First-principles data

At the r2SCAN-D4//ωB97X-D3(BJ) level, the gas-phase dissociative electron attachment e⁻ + SiCpH2 → SiH2 + Cp⁻ (remark: not checked against measurements) shows a 0 K thermochemical limit for the reaction of 0.56 eV.
At the DFT-LDA level, wurtzite ZnO alloyed with Na and Sc at 4.17% and 4.17% of the cation sites, respectively (stress-free, single Zn44Na2Sc2O48 special quasirandom structure, collective polarization reversal through the hexagonal-BN-like intermediate) (remark: the same calculation in r2SCAN+rVV10 missed its lab check; real films switch at far lower fields) shows an E_c,int from the path's maximum slope, forward direction of 15.2 MV/cm and an intrinsic coercive field from the maximum slope of the switching path, backward of 14.3 MV/cm.
At the r2SCAN+rVV10//rev-vdW-DF2 level, orthorhombic SiP (remark: not checked against measurements) shows a harmonic Gibbs free energy of formation at 200 °C from solid Si and black phosphorus of -0.169 eV/atom, a harmonic Gibbs free energy of formation at 300 °C from solid Si and black phosphorus of -0.168 eV/atom and a harmonic Gibbs free energy of formation at 400 °C from solid Si and black phosphorus of -0.167 eV/atom.
According to r2SCAN+rVV10, the reaction O-H* + MoO2Cl2 → O-MoOCl2(OH)* on hydroxylated m-ZrO2(-111) with 4.5 bridging OH/nm² (1.33 nm² surface unit cell) (remark: this method missed its lab check on barriers; includes a rearrangement of the surface) has a surface reaction barrier starting from the adsorbed state of 1.21 eV.
According to r2SCAN molecular dynamics, the recoil ejection of OH from the surface of β-Si3N4(0001) surface with 6.0 OH/nm² and 6.0 NH/nm² (kick along the outward normal to the group OH as a whole, which has 1 O-Si bond to the surface and whose O is outermost, 1.50 nm² cell at 0 K, one trajectory after a recoil of 7.048 eV) has a net potential-energy increase ΔE_p after 6.14 fs of 1.46 eV, a net potential-energy increase ΔE_p after 12.84 fs of 3.14 eV, a net potential-energy increase ΔE_p after 22.07 fs of 4.66 eV, a net potential-energy increase ΔE_p after 35.57 fs of 5.70 eV and a net potential-energy increase ΔE_p after 52.07 fs of 6.02 eV.
According to B2GP-PLYP-D3(BJ)//ωB97X-D3(BJ), the gas-phase dissociative electron attachment e⁻ + InMe(iBu) → In(iBu) + CH3⁻ (remark: not checked against measurements) has a 0 K thermochemical limit for the reaction of 1.09 eV.
At the r2SCAN on HSE06 geometries level, a vacancy of Al in alpha-Al2O3 [R-3c] (charge +2, spin 3/2, about C1 symmetry, nucleus: O with 4 Al at 1.86 to 1.98 Å, 2.3 Å from the atom with the most spin) (remark: a lower, rearranged state exists; the state is in doubt) shows a ¹⁷O quadrupole coupling constant of 2.97 MHz and an atomic spin population (Voronoi partitioning) of 0.132 electrons.
At the ωB97M-V/SMD//B3LYP-D4 level, HF-mediated Si–N bond cleavage in the Si(NH2)2F-NHSiH3 cluster model of SiN_x in water (no further explicit waters, etchant at 1 mol/L, associative path) (remark: this method missed its lab check; probably overstates the barrier, as another protonated group would leave first; ωB97M-V's Si-N barriers are far below those from measured etch rates) shows a ΔE‡_elec(gas) contribution to ΔG‡ (25 °C) of 114.1 kJ/mol, a contribution of implicit solvation to the free energy of activation at 25 °C of 26.8 kJ/mol, a ΔZPE term of the free-energy barrier ΔG‡ at 25 °C of -13.2 kJ/mol, a thermal enthalpy contribution to the Gibbs free energy of activation at 25 °C of 0.5 kJ/mol and an entropic contribution (−TΔS‡) to the Gibbs free energy of activation at 25 °C of -2.2 kJ/mol.
At the PBEsol ΔSCF on r2SCAN+rVV10 geometries level, a surface Cu atom (bonded to 9 Cu, and to Cl and Mo of the adsorbate; 0.1 Å above the adsorbate-free surface's top heavy atom; one of 2 alike) beside the adsorbed product of the step MoCl5 → MoCl4* + Cl* on Cu(111) (clean surface) (coverage 1.14 × 10¹⁴ cm⁻²) (remark: its lab check passed, but had no case like this; the product may have lower forms) shows a Cu 2p3/2 BE (vs. E_F, one-point calibration to experiment) of 932.68 eV and a Cu 2p3/2 binding energy shift relative to the substrate peak of -0.13 eV.
According to LAK on r2SCAN geometries, an O atom (bonded to 2 In and 1 Ga at 1.81 to 2.15 Å) in a-InGaZnO (In:Ga:Zn = 3:2:1) (defect-free, melt-quenched sample 2) (remark: such values missed their lab check; a learned potential made the glass) has a ¹⁷O C_Q of 3.82 MHz.
At the PBEsol Born charges level, the cell's unreacted Si-H bonds (3, held in place) around the step SiH2(g) + H* → SiH3* (at a surface Si atom at a step's edge; with very narrow terraces) on H-passivated 4H-SiC(000-1) with single-bilayer steps (2.6 nm² supercell) (remark: not checked against measurements; the product may have lower forms; rough, from few k-points) shows a ΣI_IR of their stretches (after the step, E ∥ surface normal) of 12 km/mol.
At the RPBE + a wind-force scattering model level, the migration of a lattice Zr atom into a neighboring V_Zr site in ZrAl3 [No. 139] (ZrAl3-type (D0_23), jump distance 4 Å, fractional displacement (0, -1, 0)) (remark: the same calculation in r2SCAN missed its lab check; may depend on the cell's size; the crystal distorts easily, so it may depend on the cell; another atom leaves its site on the way; its sign is often wrong in transition metals; the jump passes through an intermediate minimum) shows a K (= Z*_w·ρ, j ∥ jump direction, negative along the electron flow) of -342 uOhm cm.
According to DFT (PBEsol), polar orthorhombic (Pca21) HfO2 with Ti on 6.25% of the cation sites ((001) film at -2% biaxial strain, one quasi-random Hf30Ti2O64 cell, uniform polarization reversal with oxygen crossing the cation planes, through Pbcm) (remark: not checked against measurements) has a ΔE_sw (switching barrier) of 130.1 meV per formula unit, a reaction energy of polarization switching, E_final − E_initial, without dopant rearrangement of 0.1 meV per formula unit and a half the switched polarization along c of 66.3 μC cm⁻².
According to HSE06//r2SCAN+rVV10, the fluorinated monoclinic HfO2(001) surface bearing 7.6 bridging F/nm², after 1.9 O/nm² were each substituted by 2 F (surface unit cell of 1.05 nm²) (remark: the starting surface has a lower form) has a vacuum-referenced valence-band maximum (VBM) of the slab of -9.59 eV and a slab E_C relative to the vacuum level of -3.69 eV.
At the RPBE + defect scattering theory level, interstitial O in Nb [Im-3m] shows a residual resistivity per atomic percent in the dilute limit of 4.58 μΩ cm per at.%.
At the HSE06 hybrid DFT level, a Ga dangling bond (backed by three N) with added F near the interface of Al2O3 on Al0.25Ga0.75N(0001) (Ga-face Al0.25Ga0.75N(0001)/Al2O3, interface no. 1, 0.8 Å on the Al0.25Ga0.75N side) (remark: one site in one model; the site was built around H, so may be tight; a lower structure may be missing; the passivant also bonds to other atoms; not checked against measurements) shows a binding energy of F relative to a free F atom (positive if bound), charge state 0 before and after binding of 5.46 eV, a F BE w.r.t. isolated atom (Fermi level at Al0.25Ga0.75N VB maximum, positive = bound) of 2.46 eV, a binding energy with respect to free atomic fluorine for a mid-gap Fermi level in Al0.25Ga0.75N (positive means favourable) of 4.32 eV and a BE w.r.t. free F atom (positive = bound, E_F at Al0.25Ga0.75N CB edge) of 5.16 eV.